DFT results

CaMg₂N₂ (space group P3̄m1) | diffusion Monte Carlo on cohesion (with LDA's fixed nodes) | diffusion Monte Carlo cohesive energy 3.88 eV atom⁻¹
As₂Te₂Se (space group R3̄m) | diffusion Monte Carlo on cohesion (with LDA's fixed nodes) | diffusion Monte Carlo cohesive energy 2.62 eV atom⁻¹
Li2C2 (space group Immm) | diffusion Monte Carlo on cohesion (with LDA's fixed nodes) | diffusion Monte Carlo cohesive energy 4.72 eV atom⁻¹
calcite-type AlBO₃ (space group R3̄c) | diffusion Monte Carlo on cohesion (with LDA's fixed nodes) | diffusion Monte Carlo cohesive energy 6.61 eV atom⁻¹
CaAs2O6 (space group P-31m) | diffusion Monte Carlo on cohesion (with LDA's fixed nodes) | diffusion Monte Carlo cohesive energy 4.71 eV atom⁻¹
Y₁₁Sb₅O₂₈ (space group Pm) | diffusion Monte Carlo on cohesion (with LDA's fixed nodes) | diffusion Monte Carlo cohesive energy 6.28 eV atom⁻¹
wurtzite BeTe (space group P6₃mc) | diffusion Monte Carlo on cohesion (with LDA's fixed nodes) | diffusion Monte Carlo cohesive energy 3.40 eV atom⁻¹ [lab value: BeTe (F-43m): cohesive energy 661 kJ/mol (heats of formation)]
CsSrI₃ (space group Pnma) | diffusion Monte Carlo on cohesion (with LDA's fixed nodes) | diffusion Monte Carlo cohesive energy 3.27 eV atom⁻¹
YAlCO (space group P6₃mc) | diffusion Monte Carlo on cohesion (with LDA's fixed nodes) | diffusion Monte Carlo cohesive energy 6.44 eV atom⁻¹
MgBeTe2 (space group I-42d) | diffusion Monte Carlo on cohesion (with LDA's fixed nodes) | diffusion Monte Carlo cohesive energy 3.23 eV atom⁻¹
Si3B22C4 (space group P1) | diffusion Monte Carlo on cohesion (with LDA's fixed nodes) | diffusion Monte Carlo cohesive energy 6.14 eV atom⁻¹
Cs20P6TeCl14 (space group P-3) | diffusion Monte Carlo on cohesion (with LDA's fixed nodes) | diffusion Monte Carlo cohesive energy 3.12 eV atom⁻¹
KP₃I₄ (space group P2₁/c) | diffusion Monte Carlo on cohesion (with LDA's fixed nodes) | diffusion Monte Carlo cohesive energy 2.42 eV atom⁻¹
LiBeAl₂Sb₃ (space group P6₃) | diffusion Monte Carlo on cohesion (with LDA's fixed nodes) | diffusion Monte Carlo cohesive energy 3.11 eV atom⁻¹
MgBe₂P₂ (space group P3̄m1) | diffusion Monte Carlo on cohesion (with LDA's fixed nodes) | diffusion Monte Carlo cohesive energy 3.53 eV atom⁻¹
NaSbN₂ (space group I4̄2d) | diffusion Monte Carlo on cohesion (with LDA's fixed nodes) | diffusion Monte Carlo cohesive energy 3.38 eV atom⁻¹
Sb₁₄B₁₉N₁₉Te₁₄S₇ (space group P3) | diffusion Monte Carlo on cohesion (with LDA's fixed nodes) | diffusion Monte Carlo cohesive energy 4.85 eV atom⁻¹
CaMg₂P₂ (space group P3̄m1) | diffusion Monte Carlo on cohesion (with LDA's fixed nodes) | diffusion Monte Carlo cohesive energy 3.44 eV atom⁻¹
Ca3Si4 (space group P63/m) | diffusion Monte Carlo on cohesion (with LDA's fixed nodes) | diffusion Monte Carlo cohesive energy 3.80 eV atom⁻¹
Cs₄SiTe₄ (space group P4̄3n) | diffusion Monte Carlo on cohesion (with LDA's fixed nodes) | diffusion Monte Carlo cohesive energy 3.00 eV atom⁻¹
ZrOS (space group P2₁3) | diffusion Monte Carlo on cohesion (with LDA's fixed nodes) | diffusion Monte Carlo cohesive energy 6.69 eV atom⁻¹
BeSeO₄ (space group I4̄) | diffusion Monte Carlo on cohesion (with LDA's fixed nodes) | diffusion Monte Carlo cohesive energy 4.31 eV atom⁻¹
MgSiF₆ (space group R3̄) | diffusion Monte Carlo on cohesion (with LDA's fixed nodes) | diffusion Monte Carlo cohesive energy 5.11 eV atom⁻¹
rock-salt CaTe (space group Fm-3m) | diffusion Monte Carlo on cohesion (with LDA's fixed nodes) | diffusion Monte Carlo cohesive energy 4.04 eV atom⁻¹ [lab value: cohesive energy 662 kJ/mol (heats of formation)]
CdGaAsS (space group R3m) | diffusion Monte Carlo on cohesion (with LDA's fixed nodes) | diffusion Monte Carlo cohesive energy 3.06 eV atom⁻¹
LiZrON (space group Cmcm) | diffusion Monte Carlo on cohesion (with LDA's fixed nodes) | diffusion Monte Carlo cohesive energy 6.15 eV atom⁻¹
SrI₂ (space group Pbca) | diffusion Monte Carlo on cohesion (with LDA's fixed nodes) | diffusion Monte Carlo cohesive energy 3.42 eV atom⁻¹ [lab value: cohesive energy 3.23 eV per atom (heats of formation)]
Y3Si6N11 (space group P4bm) | diffusion Monte Carlo on cohesion (with LDA's fixed nodes) | diffusion Monte Carlo cohesive energy 6.34 eV atom⁻¹
Na₃AlAs₂ (space group Ibam) | diffusion Monte Carlo on cohesion (with LDA's fixed nodes) | diffusion Monte Carlo cohesive energy 2.73 eV atom⁻¹
Cs26Al2P6Te7 (space group P-3) | diffusion Monte Carlo on cohesion (with LDA's fixed nodes) | diffusion Monte Carlo cohesive energy 2.43 eV atom⁻¹
Zn₂InAsN₄ (space group I4̄2m) | diffusion Monte Carlo on cohesion (with LDA's fixed nodes) | diffusion Monte Carlo cohesive energy 3.59 eV atom⁻¹
CaBe4CN2 (space group R-3m) | diffusion Monte Carlo on cohesion (with LDA's fixed nodes) | diffusion Monte Carlo cohesive energy 4.90 eV atom⁻¹